Simulation summary

* Ba2ClF7Ni2 (space group P21/m, no. 11), for T = 300 K: r2SCAN+U frequency below which heat is carried (50%) 43 cm-1, frequency below which heat is carried (90%) 173 cm-1
* ordered BaTe0.2S0.8 (space group C2/m, no. 12), for T = 600 K: r2SCAN+rVV10 frequency below which heat is carried (50%) 33 cm-1, frequency below which heat is carried (90%) 82 cm-1
* alpha-nickel(II) molybdate, for T = 300 K: r2SCAN+U frequency below which heat is carried (50%) 64 cm-1, frequency below which heat is carried (90%) 182 cm-1
* BaNa3Sb3Sr2 (space group Amm2, no. 38), for T = 300 K: r2SCAN+rVV10 frequency below which heat is carried (50%) 44 cm-1, frequency below which heat is carried (90%) 84 cm-1
* Cu3Mg2O6Sb (space group R-3c, no. 167), for T = 300 K: r2SCAN frequency below which heat is carried (50%) 66 cm-1, frequency below which heat is carried (90%) 221 cm-1
* magnesium pyrovanadate (space group P-1, no. 2), for T = 300 K: r2SCAN frequency below which heat is carried (50%) 81 cm-1, frequency below which heat is carried (90%) 316 cm-1
* ZnNiP2O7 (space group P-1), at 600 K: r2SCAN+U frequency below which heat is carried (50%) 63 cm-1, frequency below which heat is carried (90%) 281 cm-1
* HfZr3O8 (space group P-1), at 600 K: r2SCAN frequency below which heat is carried (50%) 79 cm-1, frequency below which heat is carried (90%) 386 cm-1
* BiCu2O6P (space group Pnma, no. 62), for T = 600 K: r2SCAN frequency below which heat is carried (50%) 64 cm-1, frequency below which heat is carried (90%) 452 cm-1
* InO6Y3 (space group Cmc21, no. 36), for T = 300 K: r2SCAN frequency below which heat is carried (50%) 64 cm-1, frequency below which heat is carried (90%) 203 cm-1
* Ca6FNSn2 (space group Fm-3m, no. 225), for T = 600 K: r2SCAN frequency below which heat is carried (50%) 63 cm-1, frequency below which heat is carried (90%) 142 cm-1
* cubic perovskite strontium metasilicate, for T = 600 K: r2SCAN frequency below which heat is carried (50%) 132 cm-1, frequency below which heat is carried (90%) 454 cm-1